- C8H5IN2O6 (#2): HSE06+D3(BJ) computed band gap 3.2 eV